With r2SCAN, we obtain for an O atom (neighbours Ga at 1.91 Å (which has 4 O), Zn at 1.95 Å (4 O), In at 2.15 Å (5 O), In at 2.49 Å (5 O); H at 2.24 Å; 2.24 Å from the defect) at interstitial H (charge 0; as H on metal; nearest metals In at 2.3 Å, In at 2.5 Å, In at 2.6 Å, Ga at 2.7 Å and In at 2.8 Å) in reduced-density amorphous InGaZnO$_4$ (ρ = 4.75 g cm⁻³) (remark: a learned potential made the glass; the structure isn't a minimum in HSE06; this form is never the stable one in HSE06) an oxygen-17 isotropic hyperfine coupling (HFC) of -22.2 MHz, a ¹⁷O hyperfine coupling A$_{xx}$ (smallest-magnitude principal value) of -8.1 MHz, a ¹⁷O hyperfine tensor eigenvalue of second-largest magnitude of -8.2 MHz and a ¹⁷O HFC tensor principal value of greatest magnitude of -50.4 MHz.

With r2SCAN, we obtain for an O atom (neighbours Zn at 1.92 Å (which has 4 O), In at 2.06 Å (4 O), In at 2.16 Å (6 O), Zn at 2.22 Å (5 O); 2.39 Å from the defect) at interstitial H (charge 0; as H on metal; nearest metals Zn at 1.7 Å, In at 2.0 Å, Zn at 2.3 Å, In at 2.8 Å and In at 2.9 Å) in amorphous indium zinc oxide with an atomic In:Zn ratio of 1:2 (remark: a learned potential made the glass; the structure isn't a minimum in HSE06; this form is never the stable one in HSE06) an oxygen-17 isotropic hyperfine coupling (HFC) of -21.7 MHz, a ¹⁷O hyperfine coupling A$_{xx}$ (smallest-magnitude principal value) of -2.4 MHz, a ¹⁷O hyperfine tensor eigenvalue of second-largest magnitude of -2.4 MHz and a ¹⁷O HFC tensor principal value of greatest magnitude of -60.2 MHz.

Calculations on an O atom (neighbours In at 2.14 Å (which has 5 O), In at 2.22 Å (5 O), In at 2.32 Å (4 O), In at 2.33 Å (6 O); 2.74 Å from the defect) at an O vacancy (charge +1; the missing O was bonded to 1 In and 3 Zn; nearest metals In at 2.1 Å, Zn at 2.2 Å, Zn at 2.5 Å, Zn at 2.7 Å and Zn at 3.3 Å) in a-InGaZnO (In:Ga:Zn = 3:1:1) with r2SCAN (remark: not checked against measurements; a learned potential made the glass; it may ionize in a larger cell; this form is never the stable one in HSE06) yield an oxygen-17 isotropic hyperfine coupling (HFC) of -107 MHz, a ¹⁷O hyperfine coupling A$_{xx}$ (smallest-magnitude principal value) of -100 MHz, a ¹⁷O hyperfine tensor eigenvalue of second-largest magnitude of -100 MHz and a ¹⁷O HFC tensor principal value of greatest magnitude of -122 MHz.

With LAK on r2SCAN geometries, we obtain for an O atom (neighbours Ga at 1.84 Å (which has 4 O), Zn at 1.92 Å (4 O), In at 2.06 Å (5 O); 2.42 Å from the defect) at interstitial H (charge 0; as H on metal; nearest metals Zn at 1.8 Å, Ga at 2.5 Å, Ga at 2.9 Å, Ga at 3.0 Å and Ga at 3.1 Å) in amorphous In-Ga-Zn oxide (In:Ga:Zn = 1:2:1) (remark: a learned potential made the glass; this form is never the stable one in HSE06) an oxygen-17 isotropic hyperfine coupling (HFC) of -40.1 MHz, a ¹⁷O hyperfine coupling A$_{xx}$ (smallest-magnitude principal value) of -28.0 MHz, a ¹⁷O hyperfine tensor eigenvalue of second-largest magnitude of -28.3 MHz and a ¹⁷O HFC tensor principal value of greatest magnitude of -64.0 MHz.

With r2SCAN, we obtain for an O atom (neighbours Ga at 1.87 Å (which has 3 O), Zn at 1.91 Å (4 O), Zn at 1.98 Å (4 O), In at 2.44 Å (6 O); 3.86 Å from the defect) at an O vacancy (charge +1; the missing O was bonded to 1 In and 2 Ga; nearest metals In at 2.1 Å, Ga at 2.2 Å, Ga at 2.4 Å, Ga at 3.2 Å and In at 3.8 Å) in a-InGaZnO (In:Ga:Zn = 3:2:1) (remark: not checked against measurements; a learned potential made the glass; this form is never the stable one in HSE06) an oxygen-17 isotropic hyperfine coupling (HFC) of -38.7 MHz, a ¹⁷O hyperfine coupling A$_{xx}$ (smallest-magnitude principal value) of -29.5 MHz, a ¹⁷O hyperfine tensor eigenvalue of second-largest magnitude of -29.9 MHz and a ¹⁷O HFC tensor principal value of greatest magnitude of -56.8 MHz.

With HSE06 on r2SCAN geometries, we obtain for an O atom (neighbours Ga at 1.87 Å (which has 3 O), Zn at 1.97 Å (4 O), Zn at 2.01 Å (4 O), In at 2.44 Å (6 O); 2.86 Å from the defect) at an O vacancy (charge +1; the missing O was bonded to 1 In, 1 Ga and 1 Zn; nearest metals Ga at 1.7 Å, In at 2.3 Å, Zn at 2.4 Å, In at 2.9 Å and Zn at 3.2 Å) in a-InGaZnO (In:Ga:Zn = 4:2:3) (remark: not checked against measurements; a learned potential made the glass; it may ionize in a larger cell; this form is never the stable one in HSE06) an oxygen-17 isotropic hyperfine coupling (HFC) of -43.2 MHz, a ¹⁷O hyperfine coupling A$_{xx}$ (smallest-magnitude principal value) of -33.0 MHz, a ¹⁷O hyperfine tensor eigenvalue of second-largest magnitude of -33.5 MHz and a ¹⁷O HFC tensor principal value of greatest magnitude of -63.2 MHz.

With LAK on r2SCAN geometries, we obtain for an O atom (neighbours Ga at 1.91 Å (which has 4 O), Ga at 2.16 Å (5 O), In at 2.21 Å (5 O), In at 2.23 Å (6 O); 3.27 Å from the defect) at an O vacancy (charge +1; the missing O was bonded to 1 In, 2 Ga and 1 Zn; nearest metals In at 2.1 Å, Ga at 2.4 Å, Zn at 2.6 Å, Ga at 2.8 Å and Zn at 3.2 Å) in a-InGaZnO (In:Ga:Zn = 1:4:1) (remark: not checked against measurements; a learned potential made the glass; this form is never the stable one in HSE06) an oxygen-17 isotropic hyperfine coupling (HFC) of -95.0 MHz, a ¹⁷O hyperfine coupling A$_{xx}$ (smallest-magnitude principal value) of -77.0 MHz, a ¹⁷O hyperfine tensor eigenvalue of second-largest magnitude of -77.0 MHz and a ¹⁷O HFC tensor principal value of greatest magnitude of -132 MHz.

With r2SCAN, we obtain for an O atom (neighbours Ga at 1.80 Å (which has 4 O), Zn at 1.86 Å (3 O), Zn at 1.91 Å (4 O); 2.9 Å from the defect) at interstitial H (charge 0; as H on metal; nearest metals Zn at 1.7 Å, Zn at 2.8 Å, Ga at 3.2 Å, Ga at 3.3 Å and Ga at 3.4 Å) in amorphous gallium zinc oxide with an atomic Ga:Zn ratio of 2:1 (remark: a learned potential made the glass; this form is never the stable one in HSE06) an oxygen-17 isotropic hyperfine coupling (HFC) of -6.7 MHz, a ¹⁷O hyperfine coupling A$_{xx}$ (smallest-magnitude principal value) of 2.4 MHz, a ¹⁷O hyperfine tensor eigenvalue of second-largest magnitude of 3.0 MHz and a ¹⁷O HFC tensor principal value of greatest magnitude of -25.5 MHz.

Calculations on an O atom (neighbours Zn at 1.91 Å (which has 3 O), Zn at 1.99 Å (4 O), Zn at 2.14 Å (4 O), In at 2.32 Å (6 O); 2.78 Å from the defect) at an O vacancy (charge +1; the missing O was bonded to 1 In and 2 Zn; nearest metals Zn at 1.9 Å, Zn at 1.9 Å, In at 2.3 Å, Zn at 2.8 Å and Zn at 3.1 Å) in a-InGaZnO (In:Ga:Zn = 5:1:6) with LAK on r2SCAN geometries (remark: not checked against measurements; a learned potential made the glass; it may ionize in a larger cell; this form is never the stable one in HSE06) yield an oxygen-17 isotropic hyperfine coupling (HFC) of -44.1 MHz, a ¹⁷O hyperfine coupling A$_{xx}$ (smallest-magnitude principal value) of -34.9 MHz, a ¹⁷O hyperfine tensor eigenvalue of second-largest magnitude of -35.1 MHz and a ¹⁷O HFC tensor principal value of greatest magnitude of -62.3 MHz.

With HSE06 on r2SCAN geometries, we obtain for an O atom (neighbours In at 2.15 Å (which has 5 O), In at 2.18 Å (5 O), Zn at 2.21 Å (5 O), In at 2.32 Å (5 O), In at 2.58 Å (6 O); 2.78 Å from the defect) at an O vacancy (charge +1; the missing O was bonded to 2 In and 2 Zn; nearest metals Zn at 1.7 Å, In at 2.1 Å, In at 2.2 Å, Zn at 2.9 Å and Zn at 3.4 Å) in a-InGaZnO (In:Ga:Zn = 5:1:3) (remark: not checked against measurements; a learned potential made the glass; the structure isn't a minimum in HSE06; it may ionize in a larger cell; this form is never the stable one in HSE06) an oxygen-17 isotropic hyperfine coupling (HFC) of -52.3 MHz, a ¹⁷O hyperfine coupling A$_{xx}$ (smallest-magnitude principal value) of -41.5 MHz, a ¹⁷O hyperfine tensor eigenvalue of second-largest magnitude of -42.2 MHz and a ¹⁷O HFC tensor principal value of greatest magnitude of -73.2 MHz.

Calculations on an O atom (neighbours Ga at 2.10 Å (which has 4 O), In at 2.13 Å (6 O), In at 2.28 Å (5 O), In at 2.29 Å (7 O); 3.08 Å from the defect) at an O vacancy (charge +1; the missing O was bonded to 1 In and 2 Ga; nearest metals Ga at 1.7 Å, Ga at 1.7 Å, In at 2.6 Å, In at 3.6 Å and In at 3.9 Å) in amorphous indium gallium oxide with an atomic In:Ga ratio of 1:1 with LAK on r2SCAN geometries (remark: not checked against measurements; a learned potential made the glass; this form is never the stable one in HSE06) yield an oxygen-17 isotropic hyperfine coupling (HFC) of -43.1 MHz, a ¹⁷O hyperfine coupling A$_{xx}$ (smallest-magnitude principal value) of -33.4 MHz, a ¹⁷O hyperfine tensor eigenvalue of second-largest magnitude of -33.5 MHz and a ¹⁷O HFC tensor principal value of greatest magnitude of -62.6 MHz.

With r2SCAN, we obtain for an O atom (neighbours Zn at 1.95 Å (which has 4 O), Zn at 1.96 Å (4 O), Zn at 1.97 Å (5 O), Zn at 2.08 Å (5 O); 2.37 Å from the defect) at interstitial H (charge 0; as H on metal; nearest metals Zn at 1.9 Å, Zn at 1.9 Å, Zn at 2.8 Å, Ga at 2.9 Å and Ga at 3.4 Å) in amorphous gallium zinc oxide with an atomic Ga:Zn ratio of 1:2 (remark: a learned potential made the glass; the structure isn't a minimum in HSE06; this form is never the stable one in HSE06) an oxygen-17 isotropic hyperfine coupling (HFC) of -55.0 MHz, a ¹⁷O hyperfine coupling A$_{xx}$ (smallest-magnitude principal value) of -24.0 MHz, a ¹⁷O hyperfine tensor eigenvalue of second-largest magnitude of -25.0 MHz and a ¹⁷O HFC tensor principal value of greatest magnitude of -116 MHz.